{"compound": "tetragonal ThNi₈BeSi₄", "space_group": "I4/mcm, tetragonal", "system": "temperature: 1600", "method": "PET-MAD", "mean linear thermal expansion from 300 K to 1600 K in dynamics under a universal potential [10⁻⁶/K]": 14.2, "largest less least expansion among the cell's axes, from 300 K to 1600 K, in dynamics under a universal potential [10⁻⁶/K]": 3.2}
{"compound": "monoclinic CaBeVN₃", "space_group": "Cc, monoclinic", "method": "DFT-r2SCAN", "density [g/cm³]": 3.47, "energy above competing phases [meV/atom]": 39, "cohesive energy [eV/atom]": 5.39}
{"compound": "cubic Fe₃Ni", "space_group": "Fm-3m, cubic", "system": "transition: Curie", "method": "PBE linear response", "Curie-Weiss temperature by linear response [K]": 1287, "magnon bandwidth by linear response [meV]": 651}
{"compound": "monoclinic K₂FeO₃", "space_group": "C2/c, monoclinic", "method": "DFT-r2SCAN", "formation energy [eV per atom]": -1.66}
{"compound": "tetragonal Tl₂GeSiTe₄", "space_group": "I-42m, tetragonal", "method": "r2SCAN+rVV10", "net magnetic moment [μB per atom]": 0.00}
{"compound": "spinel MgIn₂Se₄", "system": "gap: G0W0, wavelength: 480, thickness: 500", "method": "G₀W₀@r2SCAN", "computed band gap by G0W0 to which the spectrum is moved [eV]": 2.08}
{"compound": "U2Ru2Sn", "space_group": "P4/mbm", "method": "DFT-r2SCAN", "formation energy [eV per atom]": -0.37}
{"compound": "trigonal Ba₂IrTaS₆", "space_group": "P-3m1, trigonal", "system": "start: r²SCAN", "method": "GW (G₀W₀@r2SCAN)", "computed band gap [eV]": 1.76}
{"compound": "Li2CO3", "space_group": "P3121", "method": "the Bethe-Salpeter equation (on r2SCAN's bands)", "binding energy of the lowest singlet exciton by the Bethe-Salpeter equation [eV]": 4.087, "height of the first bright exciton above the lowest singlet [meV]": 2385, "separation of the lowest singlet from the first that isn't dark [meV]": 1679, "height of the lowest singlet exciton above the lowest triplet [meV]": 299.8}
{"compound": "monoclinic Li₃Ti₄O₉", "space_group": "C2/m, monoclinic", "method": "DFT-r2SCAN", "formation energy [eV per atom]": -3.00}
{"compound": "tetragonal LiCaBN₂", "space_group": "P4/nmm, tetragonal", "method": "DFT-r2SCAN", "density [g/cm³]": 2.28, "energy above competing phases [meV/atom]": 48, "cohesive energy [eV/atom]": 5.07}
{"compound": "rhombohedral Ra₂AcSbO₆", "space_group": "R-3, rhombohedral", "method": "r2SCANh", "volume [Å³ per atom]": 17.2}